Task: estimate the r²SCAN result for an O atom (bonded to 1 In and 2 Zn; 3.20 Å from the defect) at an O vacancy (charge 0; the missing O was bonded to 1 In and 3 Zn; nearest metals Zn at 1.8 Å, Zn at 1.9 Å, In at 2.2 Å, Zn at 2.8 Å and Zn at 3.4 Å) in amorphous ternary oxide containing indium and zinc in a mole ratio of 1 to 3 (remark: such values missed their lab check; a learned potential made the glass).
Answer: ¹⁷O NMR quadrupolar coupling parameter C_Q 4.42 MHz and electric-field-gradient (EFG) asymmetry η 0.08

Task: estimate the r²SCAN result for an O atom (bonded to 1 Ga and 2 Zn at 1.80 to 1.94 Å) in amorphous ternary oxide containing gallium and zinc in a mole ratio of 1 to 1 (defect-free, quenched sample 6) (remark: such values missed their lab check; a learned potential made the glass; the sign means little, as η is near 1).
Answer: ¹⁷O NMR quadrupolar coupling parameter C_Q 3.93 MHz and electric-field-gradient (EFG) asymmetry η 0.93

Task: estimate the r²SCAN result for an O atom (bonded to 3 In and 1 Ga at 1.87 to 2.60 Å) in amorphous ternary oxide containing indium and gallium in a mole ratio of 1 to 1 (defect-free, quenched sample 8) (remark: such values missed their lab check; a learned potential made the glass).
Answer: ¹⁷O NMR quadrupolar coupling parameter C_Q 3.53 MHz and electric-field-gradient (EFG) asymmetry η 0.85

Q: What does HSE06 on r2SCAN geometries give for an O atom (bonded to 2 In and 1 Zn at 1.91 to 2.07 Å) in a-In–Ga–Zn–O with cation ratio In:Ga:Zn = 1:2:1 (defect-free, quenched sample 6) (remark: such values missed their lab check; a learned potential made the glass)?
A: The ¹⁷O NMR quadrupolar coupling parameter C_Q is 4.41 MHz.